PBEsol run on Ge2Si3 in C2/m finished: closest contact distance among atoms other than hydrogen = 2.345 Å
r2SCAN run on Ge₂Si in C2/m finished: closest contact distance among atoms other than hydrogen = 2.349 Å
PBEsol run on tin germanide (SnGe₃) in C2/m finished: closest contact distance among atoms other than hydrogen = 2.429 Å